Within r2SCAN, Ca<sub>3</sub>Au<sub>4</sub>In<sub>4</sub> (Immm, #71) is found to have an elastic constant (C44) of 14.1 GPa, an elastic constant (C55) of 15.5 GPa and an elastic constant (C66) of 41.3 GPa. Within r2SCAN, Sr2RhIrO6 (C2/m) is found to have an elastic constant (C46) of 7.0 GPa. Within r2SCAN, Y<sub>3</sub>Pd<sub>2</sub>Au (P2<sub>1</sub>/m, #11) is found to have an elastic constant (C46) of 0.1 GPa. Within r2SCAN, LaPd<sub>2</sub>ZnAl (I-4m2, #119) is found to have an elastic constant (C11) of 122 GPa, an elastic constant (C12) of 77.4 GPa, an elastic constant (C13) of 93.1 GPa, an elastic constant (C33) of 127 GPa, an elastic constant (C44) of 28.4 GPa and an elastic constant (C66) of 4.0 GPa. Be2Ge2As3P (C2) was studied in r2SCAN, where its elastic constant (C11) equals 161 GPa, its elastic constant (C12) equals 48.8 GPa, its elastic constant (C13) equals 31.8 GPa, its elastic constant (C22) equals 141 GPa, its elastic constant (C23) equals 50.5 GPa and its elastic constant (C33) equals 158 GPa. In(NO<sub>3</sub>)<sub>3</sub> (Cc, #9) was studied in r2SCAN, where its elastic constant (C44) equals 15.3 GPa, its elastic constant (C55) equals 13.5 GPa, its elastic constant (C66) equals 10.5 GPa, its elastic constant (C15) equals 2.1 GPa, its elastic constant (C25) equals -7.9 GPa and its elastic constant (C35) equals -0.5 GPa. RhInGa (Pnma, #62) was studied in r2SCAN, where its elastic constant (C11) equals 159 GPa, its elastic constant (C12) equals 131 GPa, its elastic constant (C13) equals 94.8 GPa, its elastic constant (C22) equals 189 GPa, its elastic constant (C23) equals 110 GPa and its elastic constant (C33) equals 196 GPa. Within r2SCAN+rVV10, K<sub>5</sub>AuO<sub>2</sub>I<sub>2</sub> (Pbam, #55) is found to have an elastic constant (C11) of 44.5 GPa, an elastic constant (C12) of 20.9 GPa, an elastic constant (C13) of 13.9 GPa, an elastic constant (C22) of 50.5 GPa, an elastic constant (C23) of 13.8 GPa and an elastic constant (C33) of 51.9 GPa.